Simulation summary

Crystal  Space group  Case  Method  Remark  Result
TiNi₄Cu₃(100) surface  I4/mmm, no. 139  9.1 Å thick layer  MS1  doubtful: it includes the strain energy of another functional's geometry  surface energy 2.2 J/m²
Zr₂Ir₃PtSi₄  P-4m2, no. 115  neutral Zr interstitial (Zrᵢ), 30-atom supercell  HSE06 hybrid DFT  -  density of states within about 0.4 eV of the Fermi level 0.262 states/eV per atom
PtCu₂Al  F-43m, no. 216  -  SOGGA  doubtful: it includes the strain energy of another functional's geometry  formation energy -0.4 eV per atom
W₂S₃Te  P2/m, no. 10  2D sheet, layer number N = 1  rev-vdW-DF2  -  cleavage energy 0.4 J/m²